We ran r2SCAN with independent particles and HSE06's gap, at long wavelengths on ordered Rb0.5Li0.5SnP [P-3m1] (gap: HSE06, wavelength: 589, thickness: 500) and found that its n(0) (IPA) is 3.20 and its zero-frequency birefringence at the independent-particle level is 0.114. We ran r2SCAN with independent particles and HSE06's gap, at long wavelengths on MgIn2Se4 [P-1] (gap: HSE06, wavelength: 1550, thickness: 500) and found that its n(0) (IPA) is 2.49 and its zero-frequency birefringence at the independent-particle level is 0.067. When cesium copper titanium selenide (CsCuTiSe3) [Cmc21] (gap: own, wavelength: 589, thickness: 500) is calculated with r2SCAN+rVV10 with independent particles and r2SCAN+rVV10's gap, at long wavelengths, the n(0) (IPA) is 3.21 and the zero-frequency birefringence at the independent-particle level is 0.831. We ran r2SCAN with independent particles and G0W0's gap, at long wavelengths on antifluorite K2O (gap: G0W0, wavelength: 589, thickness: 500) and found that its n(0) (IPA) is 1.66 and its zero-frequency birefringence at the independent-particle level is 0.000.